DFT-r2SCAN gives LaZnAl (space group Imm2) ((001) plane strained biaxially by +2%) a computed electronic band gap of 0.00 eV.

GW (G0W0@PBE) gives Rb2ZrBr5I (space group I4mm) a computed electronic band gap of 4.43 eV.

TPSS gives Cs2PtCl2Br2 (space group Pmm2) a computed electronic band gap of 2.02 eV.

DFT-HSE06 gives Pt10SnGe (space group P-1) a computed electronic band gap of 0.00 eV.

HSE06+D3(BJ) predicts that HfTeS4 (space group C2/m) has a computed electronic band gap of 1.32 eV.

DFT-HSE06 predicts that B2NP (space group P3m1) has a computed electronic band gap of 1.07 eV.

PBEsol+D3 gives CsAgPbF6 (space group P312) (on the lattice of CsNaPbF6) a computed electronic band gap of 0.99 eV.

vdW-DF-cx predicts that ZrNbAl4 (space group P6/mmm) has a computed electronic band gap of 0.00 eV.

DFT-r2SCAN gives Sc6NiRu2Ir3 (space group C2/m) (+3% [010] uniaxial strain, lateral dimensions fixed) a computed electronic band gap of 0.00 eV.

DFT-HSE06 gives Ca2MoO5 (space group C2) (at 3 GPa) a computed electronic band gap of 4.54 eV.

WC predicts that 3C-SiC (space group F-43m) ((111) plane strained biaxially by +1.5%) has a computed electronic band gap of 1.16 eV. When unstrained SiC (3C, F-43m) is measured, the band gap is 2.2 eV (bulk).

DFT-HSE06 gives Al2SiS (space group I-42d) (-2% [100] uniaxial strain) a computed electronic band gap of 1.70 eV.